First-principles data

Task: estimate the DFT-r2SCAN result for the (100) surface of TiVCu (P4/nmm).
Answer: work function 3.7 eV

Q: What does r2SCAN+rVV10 give for LiVP<sub>2</sub>O<sub>7</sub>(001) (P2<sub>1</sub>, monoclinic)?
A: The surface energy is 1.1 J/m2.

Q: What does strained cells' stresses (r2SCAN+rVV10) give for LiCd<sub>2</sub>InTe<sub>4</sub> (I-42m, tetragonal)?
A: The longitudinal modulus, as AMSET was given it is 51 GPa.

Q: What does HSE06+D3 give for ZnGaPS (R3m, rhombohedral)?
A: The calculated least direct gap is 2.95 eV, the calculated band gap with spin-orbit coupling is 2.76 eV, the density is 4.21 g/cm³ and the energy above competing phases is 29 meV/atom.